Task: estimate the DFT (r2SCAN) result for vacancy-assisted silicon migration in ditantalum carbide (P-3m1, trigonal) (on the Ta sublattice, in a pair with one Ta vacancy).
Answer: magnetic moment of Si at the transition state 0.0 μB, relaxation volume at the saddle point -6.7 Å3 and d_min(Si-C) at the TS 2.01 Å

Task: estimate the DFT (r2SCAN) result for a silicon interstitial (Si_i) in titanium (P63/mmc, hexagonal).
Answer: local magnetic moment on Si 0.0 μB, relaxation volume ΔV_rel 18.3 Å3 and minimum Si-Ti distance 2.34 Å

Task: estimate the DFT (r2SCAN) result for migration of the silicon interstitial in zirconium (P63/mmc, hexagonal).
Answer: magnetic moment of Si at the transition state 0.0 μB, relaxation volume at the saddle point 14.4 Å3 and d_min(Si-Zr) at the TS 2.55 Å